DFT results

Fe₆GeScSn₅ [P6̄m2] / r2SCAN / density: 8.09 g/cm³ / energy above competing phases: 60 meV/atom / cohesive energy: 4.10 eV/atom / states at Fermi level: 0.42 per eV per atom
B₂C₃W₅ [P6̄m2] / r2SCAN / density: 15.02 g/cm³ / energy above competing phases: 218 meV/atom / cohesive energy: 7.55 eV/atom / states at Fermi level: 0.35 per eV per atom
Hf₃Nb₂Sb₃ [P4/mmm] / r2SCAN / density: 10.27 g/cm³ / energy above competing phases: 73 meV/atom / cohesive energy: 5.40 eV/atom / states at Fermi level: 0.50 per eV per atom
C₃InZr₄ [P6₃/mmc] / r2SCAN / density: 6.79 g/cm³ / energy above competing phases: 0 meV/atom / cohesive energy: 6.94 eV/atom / states at Fermi level: 0.21 per eV per atom
RhSn10Ge4SbO32 [F222] / HSE06 / density: 6.83 g/cm³
HfRaSe₃ [P6₃/mmc] / r2SCAN / density: 7.21 g/cm³ / cohesive energy: 4.96 eV/atom
CrHfMnO₇ [P3̄] / r2SCAN / density: 5.26 g/cm³ / energy above competing phases: 13 meV/atom / cohesive energy: 5.70 eV/atom
HfGeSe3 [R-3] / r²SCAN+D4 / density: 6.43 g/cm³ / energy above competing phases: 127 meV/atom
Co₃Ir [P2₁/m] / r2SCAN / density: 12.92 g/cm³ / energy above competing phases: 41 meV/atom / cohesive energy: 5.29 eV/atom / states at Fermi level: 0.80 per eV per atom
C₅CrTi₄ [I4/m] / r2SCAN / density: 5.11 g/cm³ / energy above competing phases: 41 meV/atom / cohesive energy: 6.77 eV/atom / states at Fermi level: 0.27 per eV per atom
AgGa₂Zr₇ [P4/mmm] / PBEsol / density: 7.49 g/cm³ / energy above competing phases: 13 meV/atom / states at Fermi level: 0.81 per eV per atom
Cs₁₇LiPr₁₈S₃₆ [P3m1] / HSEsol / density: 4.47 g/cm³ / energy above competing phases: 7 meV/atom
LiO₂Rb [P2₁/c] / r2SCAN / density: 3.52 g/cm³ / energy above competing phases: 50 meV/atom / cohesive energy: 3.33 eV/atom
Ag2CdSnTe2Se2 [Fmm2] / r²SCAN+rVV10 / density: 5.89 g/cm³ / energy above competing phases: 49 meV/atom / cohesive energy: 2.98 eV/atom
Ba16Y7CuMo8O48 [I4mm] / r²SCAN+U / density: 6.20 g/cm³ / energy above competing phases: 9 meV/atom
OSnTi₃ [Pm3̄m] / r²SCAN+rVV10 / density: 6.28 g/cm³ / energy above competing phases: 92 meV/atom / cohesive energy: 5.53 eV/atom / states at Fermi level: 0.74 per eV per atom
BaN₄ScThZr [P2/m] / r2SCAN / density: 7.57 g/cm³ / cohesive energy: 6.19 eV/atom / states at Fermi level: 0.27 per eV per atom
(H3O)8NiSn3(Cl2)Cl22·32H2O [P1] / r²SCAN+rVV10 / density: 1.93 g/cm³ / energy above competing phases: 9 meV/atom / cohesive energy: 3.41 eV/atom
CoMn₈NiPt₆ [Cmcm] / r2SCAN / density: 12.75 g/cm³ / energy above competing phases: 52 meV/atom / cohesive energy: 4.91 eV/atom / states at Fermi level: 0.27 per eV per atom
As₃B₄S₄ [P312] / r²SCAN+rVV10 / density: 3.34 g/cm³ / energy above competing phases: 21 meV/atom / cohesive energy: 4.58 eV/atom
Fe₁₇Hg₄MgZn₄ [P4/m] / r2SCAN / density: 9.40 g/cm³ / energy above competing phases: 136 meV/atom / cohesive energy: 3.30 eV/atom / states at Fermi level: 0.62 per eV per atom
Si₂TaZr₂ [Cmmm] / r2SCAN / density: 7.96 g/cm³ / energy above competing phases: 73 meV/atom / cohesive energy: 6.54 eV/atom / states at Fermi level: 0.41 per eV per atom
Al₄CuGe₄P₇ [F4̄3m] / r²SCAN+rVV10 / density: 3.44 g/cm³ / cohesive energy: 4.09 eV/atom
Lu6Hf2WC8 [P-31m] / r2SCAN / density: 11.56 g/cm³ / energy above competing phases: 75 meV/atom / cohesive energy: 6.89 eV/atom / states at Fermi level: 0.40 per eV per atom
La4Si2TeS [R-3m] / r²SCAN+rVV10 / density: 5.31 g/cm³ / energy above competing phases: 58 meV/atom / cohesive energy: 5.48 eV/atom / states at Fermi level: 0.18 per eV per atom
Zn2ZrTe4 [R-3m] / r2SCAN / density: 5.51 g/cm³ / energy above competing phases: 142 meV/atom / cohesive energy: 3.16 eV/atom / states at Fermi level: 0.35 per eV per atom
CsF₁₂Rb₃V₄ [Im3̄m] / r²SCAN+U / density: 4.57 g/cm³ / energy above competing phases: 3 meV/atom
PbPtY [P6̄2m] / PBEsol / density: 12.32 g/cm³ / states at Fermi level: 0.42 per eV per atom
GaLi₇Nb₂O₁₀ [P1̄] / r2SCAN / density: 4.25 g/cm³ / energy above competing phases: 25 meV/atom / cohesive energy: 5.28 eV/atom
B₂Co₄CrGe [I4/mcm] / r2SCAN / density: 7.95 g/cm³ / cohesive energy: 4.94 eV/atom / states at Fermi level: 0.359 per eV per atom
FFeO [Pnma] / r²SCAN+U / density: 4.18 g/cm³ / energy above competing phases: 19 meV/atom; vs experiment: FFeO (rutile, P42/mnm): density = 4.56 g/cm³ (X-ray density, X-ray cell)
Cu9Sn8 [Fmm2] / r2SCAN / density: 8.22 g/cm³ / energy above competing phases: 24 meV/atom / cohesive energy: 3.57 eV/atom / states at Fermi level: 0.29 per eV per atom